Sc6IrSb2 (P-62m), (10-10) surface plane, 19.8 Å thick film by DFT (PBEsol) -> surface energy 1.1 J/m2